N2O(a) → NO(a) + N(a) on the Co(0001) facet by r2SCAN+rVV10//rev-vdW-DF2 (remark: not checked against measurements) => reaction energy (each species adsorbed separately) -1.06 eV
amorphous InGaZnO4 cooled from the melt at 270 K/ps, O atom (bonded to 1 In and 2 Ga at 1.83 to 2.17 Å), quenched sample no. 6, free of defects by r2SCAN with semicore states (remark: such values missed their lab check; a learned potential made the glass) => quadrupole coupling C_Q of ¹⁷O 4.45 MHz
gas-phase dissociative ionization e⁻ + AlCl3(PMe3) → AlCl3⁺ + PMe3 + 2 e⁻ by ωB97M-V//ωB97X-D3(BJ) (remark: not checked against measurements) => thermochemical threshold energy at 0 K 12.92 eV
SiO2 on Si(001) under 1.5% biaxial tension, O atom (bonded to 2 Si at 1.63 Å with an angle of 151°; 6.0 Å from the defect's centre; 5.0 Å into the amorphous SiO2 from the interface) at interstitial H (charge +1; 4.7 Å into the amorphous SiO2 from the interface) in a stack by PBEsol ΔSCF on HSE06 geometries (remark: atoms' shifts narrowly missed their lab check; one small model of the interface) => core-level O 1s binding-energy shift (relative to the mean line inside the amorphous SiO2 without the defect) 0.52 eV, initial-state part of the O 1s shift (relative to the mean line inside the amorphous SiO2 without the defect) 0.60 eV, final-state (screening) part of the O 1s shift (relative to the mean line inside the amorphous SiO2 without the defect) -0.08 eV
theta-TaN in P-6m2, v(Ta)-mediated Ge(Ta) diffusion, path: the lowest for long-range travel within one plane by RPBE (remark: not checked against measurements) => migration barrier 2.69 eV
LiC6 in P6/mmm, r2SCAN structure by LAK + Boltzmann transport with a constant relaxation time (remark: the same calculation in r2SCAN missed its lab check on Hall coefficients for a constant mean free path; so anisotropic that a polycrystal's value can lie far from the mean) => ordinary weak-field Hall coefficient at 295 K (negative if electron-like) (field along a) -2.73 ×10⁻¹⁰ m³/C, ordinary weak-field Hall coefficient at 295 K (negative if electron-like) (field along c) 0.477 ×10⁻¹⁰ m³/C, ordinary weak-field Hall coefficient at 295 K (negative if electron-like) (averaged over directions) -1.66 ×10⁻¹⁰ m³/C
freestanding Hf0.5Zr0.5O2 membrane with (111) faces and 3 cation layers, derived from the polar oIII polymorph (Pca2_1), polar axis c, Hf and Zr in alternate planes, in-plane lattice relaxed, with areas as cut, bare by r2SCAN+rVV10 (remark: not checked against measurements) => mean cation Bader charge in cation layer 1 (counted from the polarization's positive face) 2.64 e, mean cation Bader charge in cation layer 2 (counted from the polarization's positive face) 2.67 e, mean cation Bader charge in cation layer 3 (counted from the polarization's positive face) 2.64 e
B substituting for Se in free-standing monolayer 2H-WSe2 by HSE06 hybrid DFT (remark: such sites, shapes and spins missed their lab check) => net spin moment (charge -1) 0.0 μB, distance from the B atom to its nearest neighbour, W (charge -1) 2.13 Å, Bader charge of the B atom (charge -1) -0.43 e
RuSi in Pm-3m, Ti on Si's site by LAK + defect scattering theory (remark: not checked against measurements) => residual resistivity in the dilute limit 10.2 μΩ cm per at.%
bixbyite In2O3, F-F pair (F(i)–F(i)), charge -1, spin 1/2, about C1 symmetry, nucleus: F with 2 In at 2.12 to 2.16 Å and 1 O at 2.31 Å, part of the defect, 2.31 Å from the atom with the most spin by PBEsol on HSE06 geometries => net spin on the atom (in its Voronoi cell) 0.081 electrons
gas-phase reaction Zr(MeCp)2Me(OMe) + HF → Zr(MeCp)MeF(OMe) + MeCpH by r2SCAN-D4//PBE0-D3(BJ) (remark: not checked against measurements; the barrier from the reactants' complex may be much higher) => activation enthalpy at 298 K (one step, from separated reactants) 27.9 kJ/mol
step in which adsorbed N2H4 and adsorbed Br react to give adsorbed NH2NH and adsorbed HBr on Mo(111) by optB88-vdW//rev-vdW-DF2 (remark: not checked against measurements) => reaction energy (each species adsorbed separately) 1.34 eV
Al(CH3)2Cl on Al/Ni-terminated NiAl(110) with 8.5 preadsorbed CO per nm², supercell area of 0.94 nm² by optB88-vdW//rev-vdW-DF2 (remark: the same calculation in rev-vdW-DF2 missed its lab check on clean surfaces) => adsorption energy (negative if bound) -0.76 eV
Sr/F co-substituted rutile TiO2 (1 Ti-site Sr and 2 O-site F per 8 f.u.), Imm2 symmetry, lowest in energy of the configurations tested, relaxed at zero stress, axes as in ideal rutile (a ≤ b) by DFT-LDA (remark: the same calculation in r2SCAN+rVV10 missed its lab check; undoped rutile TiO2 comes out much too soft) => soft-mode frequency along a 32 cm-1, soft-mode frequency along b 32 cm-1, soft-mode frequency along c 239 cm-1, soft-mode share of the ionic permittivity along a 0.11, soft-mode share of the ionic permittivity along b 0.11, soft-mode share of the ionic permittivity along c 0.29
reaction NbCp(CO)4(g) + 2 SiH4(g) → NbSi2(s) + 5/2 C2H2(g) + 4 CO(g) + 4 H2(g) by ωB97M(2) with measured sublimation enthalpies and rev-vdW-DF2's formation energy of the solid (remark: the same calculation in ωB97M-V missed its lab check) => reaction enthalpy at 298 K 5.25 eV
(2×1)-reconstructed Si(100) surface with each dimer atom capped by one H, C atom (in C8H11O2Si; bonded to 2 C and Si) of the adsorbed product of the step Si-H* + SiPh(OMe)3 → Si-SiPh(OMe)2* + MeOH, 0.85 nm⁻² coverage by r2SCAN ΔSCF on r2SCAN+rVV10 geometries (remark: not checked against measurements; the product may have lower forms) => core-level C 1s binding-energy shift (relative to C bonded to 2 C and Si in gaseous SiPh(OMe)3) -0.84 eV, initial-state part of the C 1s shift (relative to C bonded to 2 C and Si in gaseous SiPh(OMe)3) 0.43 eV, final-state (screening) part of the C 1s shift (relative to C bonded to 2 C and Si in gaseous SiPh(OMe)3) -1.27 eV
CH2NCH adsorbed on the Si-terminated (112) surface of tetragonal WSi2 by r2SCAN+rVV10//rev-vdW-DF2 (remark: the same calculation in rev-vdW-DF2 missed its lab check) => formation energy (against CH4(g), NH3(g) and H2(g)) 2.54 eV
amorphous SiO2 (OH/Si = 1/6, modeled as Si36O75H6), reaction Si-OH + NH3 → Si-NH2 + H2O of one molecule with one Si-OH bond, at one 1.61 Å bond picked for a low transition state, with the attacked Si bonded to 4 O, and the leaving O to 1 H and 1 Si at an angle of 125° to the bond, at the transition state by r2SCAN+rVV10 (remark: the glass is a bond-switching model) => Bader charge of the attacked Si 3.23 e, Bader charge of the leaving O -1.33 e, Bader charge of the molecule's N -1.50 e, Bader charge of the transferred H 0.53 e
HfO2 (amorphous, 6.7 surface OH per nm²), N atom (bonded to N, and to Hf of the surface) of intact adsorbed N2O, 0.84 nm⁻² coverage by r2SCAN on r2SCAN+rVV10 geometries (remark: one small patch, and a learned potential made the glass; less sure, as electrons probably drifted into a level that the hole pulls down) => Bader charge of N (with the core hole, counting its charge) -0.27 e, adsorbate's gain of Bader electrons with the core hole (which overstates the charge transfer) 0.37
zircon-type ZrSiO4, substitutional Zn impurity at the Zr site by DD-RSH-CAM => distance from the Zn atom to its nearest neighbour, O (charge 0) 2.01 Å, displacement of the Zn atom from the lattice site (charge 0) 0.36 Å, distance from the Zn atom to its nearest neighbour, O (charge -2) 2.16 Å, displacement of the Zn atom from the lattice site (charge -2) 0.00 Å
amorphous phase of SiO2, one He atom by PBE0-D3(BJ) on r2SCAN+rVV10 geometries (remark: not checked against measurements; a learned potential made the glass) => solution energy at the lowest site (from the free gas, negative if bound, median over 5 cells) -0.05 eV
Si-O bond-breaking step in wet etching of low-k OSG (modeled by the Si(CH3)3-OSiH3 cluster) by HF plus H3O⁺ in water, direct reaction with 1 M pre-associated etchant without forming an adduct, 3 extra explicit solvent waters by ωB97M-V/C-PCM//B3LYP-D4 (remark: this method missed its lab check; the change with temperature is unreliable) => log10 of the Eyring rate per bond in s⁻¹ (80 °C, 1 mol/L of preassociated etchant) -0.5
wurtzite GaN in P63mc, F on N's site next to F on N's site, in its lowest form at each charge by DD-r2SCAN (remark: not checked against measurements) => relaxation volume (charge +2, Fermi level at the valence band top) 10.7 Å³, relaxation volume (charge +2, Fermi level at the conduction band bottom) 22.8 Å³, slope of the formation energy with tensile biaxial strain in the (001) plane (charge +2, Fermi level at the valence band top) -298 meV/%, slope of the formation energy with tensile strain under uniaxial stress along [100] (charge +2, Fermi level at the valence band top, minimum over orientations) -187 meV/%, slope of the formation energy with tensile strain under uniaxial stress along [100] (charge +2, Fermi level at the valence band top, maximum over orientations) -53 meV/%
the aqueous conversion of [Zn(CHN4)(H2O)5]⁺ (octahedral, singlet, ligand bound by 1 ring N) to [Zn(CHN4)(H2O)4]⁺ (trigonal bipyramidal, singlet, ligand bound by 1 ring N), balanced by liquid water; ligand, in any protonation state: tetrazolate by ωB97M-V/SMD//B3LYP-D4 with no outer waters (remark: not checked against measurements) => standard Gibbs energy change at 25 °C 3.4 kJ/mol
NbN in P-6m2, substitutional Cu impurity at the N site by RPBE on r2SCAN geometries (remark: not checked against measurements) => solution energy (against bulk Cu and N2) 7.41 eV
interstitial Sc atom in amorphous hydrogenated silicon carbonitride, a-SiCN:H, containing 39 at.% H, in charge state +1, EF = (E_VBM + E_CBM)/2, averaged over the most favourable site per cell by DD-PBE0 on r2SCAN geometries (remark: not checked against measurements; the glass is a bond-switching model) => solution energy (against a free Sc atom) -4.45 eV
Ru(dmbd)(CO)2 adsorbed on Al-terminated RuAl(100), dmbd: 2,3-dimethylbutadiene by RPBE//rev-vdW-DF2 (remark: the same calculation in rev-vdW-DF2 missed its lab check) => formation energy (against Ru(s), CH4(g), H2O(g) and H2(g)) 9.19 eV
180° domain wall on the (11-20) plane in wurtzite Al0.917Mg0.042Hf0.042N, armchair inversion domain boundary, single random configuration of 240 sites by LDA on r2SCAN+rVV10 geometries (remark: not checked against measurements) => wall energy 282 mJ/m², mean barrier for the wall to move one step, held flat 277 mJ/m²
Ir in Fm-3m, substrate-free layer, 0.19 nm thick, parallel to the (100) plane, 1 monolayer, 300 K, transport along [001] by RPBE on rescaled r2SCAN geometries (remark: not checked against measurements; the relaxation wasn't fully converged; functionals differ widely on its moments) => ballistic conductance per width 7.60 G₀/nm, ballistic conductance per cross-sectional area 3.03 ×10¹⁵ S/m², ratio to the bulk's ballistic conductance per area 1.51, ratio to the bulk's conductivity (at the same constant relaxation time) 1.51, share of the ballistic conductance in the majority spin channel 38 %
isolated Se⁰–Pd⁰ atom pair, lowest-energy electronic solution found, classical scattering integral over the repulsive part of the pair potential, energy as ECM by scalar-relativistic PBE0 (remark: not checked against measurements) => momentum-transfer cross section (at 100 eV) 4.44 Å², momentum-transfer cross section (at 300 eV) 2.92 Å², momentum-transfer cross section (at 1000 eV) 1.61 Å², momentum-transfer cross section (at 3000 eV) 0.846 Å²
gas-phase reaction Si(OCH3)3(CH2CH2CH3) + Si(OH)(OSiH3)3 → Si(OCH3)2(CH2CH2CH3)(OSi(OSiH3)3) + CH3OH, second reactant: a molecular model of a lone silanol; surface modeled: silica by ωB97M-V//ωB97X-D3(BJ) => Eckart tunneling factor at the highest transition state (100 °C) 1.7, Eckart tunneling factor at the highest transition state (200 °C) 1.4, Eckart tunneling factor at the highest transition state (300 °C) 1.2, Eckart tunneling factor at the highest transition state (400 °C) 1.2
HCHO(a) → CH2(a) + O(a) on the Ru(0001) facet by RPBE//rev-vdW-DF2 => activation barrier from the adsorbed reactant 0.85 eV, energy of the transition state relative to the gas-phase reactant 0.26 eV